Crystal & Space group & System & Functional & Remark & Result \\
\hline
Cd1 O4 Si1 Zn1 & I212121 & point defect Al_Si, site fraction 1/4 & DFT (PBEsol) & doubtful & net spin magnetisation per cell 1 μ_B \\
(110)-oriented zincblende AlAs surface & - & film thickness 10.0 Å & MACE-MPA-0 (machine-learned potential) & - & γ_surf 0.7 J m⁻² \\